Calculated properties

According to rSCAN, hafnium silicon selenide in P4/nmm, #129 (under -1% of biaxial strain in the (001) plane) has a theoretical HOMO-LUMO energy gap ΔE$_{HL}$ of 0.000 eV.

According to DFT (PBE), a Sn$_{In}$ center (site 4 of 5) in In$_{5}$AlN$_{6}$ in P3m1, #156 (6.67% Sn) has a theoretical HOMO-LUMO energy gap ΔE$_{HL}$ of 0.000 eV.

According to GFN1-xTB (tight binding), a neutral Se$_{i}$ center in tungsten diselenide in P6$_{3}$/mmc, #194 (under -1.2% of biaxial strain in the (0001) plane, 24-atom cell) has a theoretical HOMO-LUMO energy gap ΔE$_{HL}$ of 0.000 eV.

According to AM05, a Sb$_{N}$ center in layered hexagonal scandium nitride (1 in 16) has a theoretical HOMO-LUMO energy gap ΔE$_{HL}$ of 0.000 eV.

According to PBE+D3(BJ), Bi substituting for Te in In2Ga2Se3Te in P3m1 (1 in 4) has a theoretical HOMO-LUMO energy gap ΔE$_{HL}$ of 0.000 eV.

According to mBJ, a neutral W vacancy in W2MoSi6 in C222 (36-atom cell) has a theoretical HOMO-LUMO energy gap ΔE$_{HL}$ of 0.000 eV.

At the r2SCAN meta-GGA level, a Ga$_{Cd}$ center in chalcopyrite cadmium germanium arsenide (25% Ga) shows a theoretical HOMO-LUMO energy gap ΔE$_{HL}$ of 0.000 eV.

At the DFT (PBE) level, zinc substituting for boron in B2Te5 in I4/m (12.5% Zn) shows a theoretical HOMO-LUMO energy gap ΔE$_{HL}$ of 0.000 eV.

According to DFT (PBE), a Pb$_{In}$ center in wurtzite indium antimonide in P6$_{3}$mc, #186 (12.5% Pb) has a theoretical HOMO-LUMO energy gap ΔE$_{HL}$ of 0.000 eV.

According to DFT-LDA, As substituting for Ge (site 2 of 7) in Ge7Si in R3m (14.3% As) has a theoretical HOMO-LUMO energy gap ΔE$_{HL}$ of 0.000 eV.

At the DFT (PBE) level, As substituting for Si (site 2 of 5) in GeSi5 in C2/m (1 in 30) shows a theoretical HOMO-LUMO energy gap ΔE$_{HL}$ of 0.000 eV.

According to DFT-LDA, a Pb$_{Al}$ center (site 1 of 2) in ordered Ga$_{0.75}$Al$_{0.25}$Sb in Cm, #8 (1 in 4) has a theoretical HOMO-LUMO energy gap ΔE$_{HL}$ of 0.000 eV.